Within r2SCAN+rVV10, C₁₂H₁₀N₂O₇S₂Zn₂ [P1̄, #2] is found to have a nearest neighbours (H–O) of 0.98 Å, a nearest neighbours (H–C) of 1.08 Å, a nearest neighbours (N–C) of 1.32 Å, a nearest neighbours (C–C) of 1.36 Å, a nearest neighbours (O–S) of 1.49 Å and a nearest neighbours (Zn–O) of 1.95 Å.
Zn₂PdZr [Cmcm, #63] was studied in r²SCAN, where its nearest neighbours (Zn–Zn) equals 2.46 Å, its nearest neighbours (Pd–Zn) equals 2.54 Å and its nearest neighbours (Zr–Pd) equals 2.72 Å.
HfCaSe₃ [P6₃/mmc, #194] was studied in r2SCAN+rVV10, where its nearest neighbours (Hf–Se) equals 2.64 Å and its nearest neighbours (Ca–Se) equals 3.48 Å.
Within r²SCAN, Zn₅Co₂Ti₄ [P2/m, #10] is found to have a nearest neighbours (Ti–Co) of 2.39 Å, a nearest neighbours (Zn–Zn) of 2.47 Å and a nearest neighbours (Co–Zn) of 2.51 Å.